DFT results

compound	symmetry	case	method	remark	result
TiNbCo5Al	No. 123	-	r²SCAN	-	unit-cell edge length a 3.815 angstrom; c lattice constant 6.567 angstrom
NaCd4As3	No. 166	-	SOGGA	-	calculated band gap 0.00 eV
Ba2CoPtO6	I4/mmm	Pd substituting for Pt, 1 in 4	GGA-PBEsol	not the ground state	unit-cell edge length a 5.623 angstrom; c lattice constant 7.952 angstrom; average distance from the impurity site to the 6 nearest atoms 2.050 angstrom; volume change per atom -0.253 %
ordered Sr2Al1.5Ga1.5	No. 38	-	r²SCAN	-	mass density 3.650 g/cc; mean nearest-neighbour distance 2.892 angstrom; unit-cell edge length a 4.394 angstrom; length of lattice vector b 4.843 angstrom; c lattice constant 27.39 angstrom; mean separation ⟨d⟩ between gallium and its 2 closest neighbors 2.530 angstrom
Y7Pt2Se2 (010)	No. 44	film 7.5 angstroms in thickness	r²SCAN	-	mean nearest-neighbour distance 2.782 angstrom; height difference between the highest and lowest nuclei in the film 6.479 angstrom; separation of the closest pair of atoms 2.680 angstrom
Ca2MgO3	Immm	(010) surface, 11.6 Å film	MS-PBEl	doubtful: it includes the strain energy of another functional's geometry	surface energy 0.56 J m⁻²
Mg4Ag3Sn (11-20)	No. 166	film 7.1 angstroms in thickness	HSE06	-	work function Φ 3.87 eV
RuCoNi	No. 107	Cu-for-Ni substitution (Cu_Ni), 1 out of 9	r²SCAN	-	average DOS within approximately ±0.4 eV of the Fermi level 1.120 states/eV per atom; spin polarization near EF -19.32 %; net μ_spin per cell 28.91 μB; largest atomic spin magnetic moment 2.011 μB
SrPt2As2 (010)	No. 14	film 4.5 angstroms in thickness	r²SCAN	-	surface energy 0.63 J m⁻²
La2Zn2AlIn	Cm	-	WC	-	average DOS within approximately ±0.4 eV of the Fermi level 0.633 states/eV per atom
Ba2Ag4Bi3Sb	No. 115	neutral Ag vacancy (V_Ag) (site 3 of 3), 30-atom supercell	MS-PBEl	-	average DOS within approximately ±0.4 eV of the Fermi level 0.396 states/eV per atom
BiNbO4 (110)	No. 36	film 7.6 angstroms in thickness	r²SCAN	-	mean nearest-neighbour distance 1.972 angstrom; height difference between the highest and lowest nuclei in the film 7.228 angstrom; separation of the closest pair of atoms 1.748 angstrom